Calculated properties

## one O₂ molecule on free-standing pristine monolayer InSe, at the transition state for permeation
r2SCAN+rVV10 results
remark: the gas bonds to the opening on its way, and may stay there; the molecule can also react with the sheet
vertical distance from the center of mass (COM) to the sheet's midplane: 2.57 angstrom
tilt angle of the molecule with respect to the normal of the sheet: 28 °
Bader net charge Q_mol on the molecule: -0.77 e
nearest O–In distance (O in the molecule, In in the sheet): 2.35 angstrom
nearest O–Se distance (O in the molecule, Se in the sheet): 2.52 angstrom
O–O separation within the guest molecule: 1.343 angstrom